DFT results

Crystal & System & Theory & Remark & Result \\
\hline
dissociation of adsorbed (CH3)2NNH2 into adsorbed CH3N(CH2)NH2 and H on CO-precovered Mo(110) (10.7 CO per nm²) & 1.12 nm² of surface per periodic cell & harmonic transition-state theory on optB88-vdW//rev-vdW-DF2 & the same calculation in rev-vdW-DF2 missed its lab check on clean surfaces' barriers; the barrier may be too high, as the path starts above the reactants' lowest state; may be too fast, as any rise to the separated fragments isn't counted; further bonds break past the saddle & log10 of the rate constant of the forward reaction in s⁻¹ at 200 °C 4.5; log10 of the rate constant of the forward reaction in s⁻¹ at 300 °C 6.1; log10 of the rate constant of the forward reaction in s⁻¹ at 400 °C 7.3 \\
RuO(CH$_{2}$CHCHCH$_{2}$)* → RuO* + CH$_{2}$CHCHCH$_{2}$* on Ru(10-15) & - & harmonic transition-state theory on optB88-vdW//rev-vdW-DF2 & the same calculation in rev-vdW-DF2 missed its lab check on barriers; a bond is so stretched that an adsorbate may be little more than its pieces & log10 of the rate constant of the forward reaction in s⁻¹ at 400 °C 11.2 \\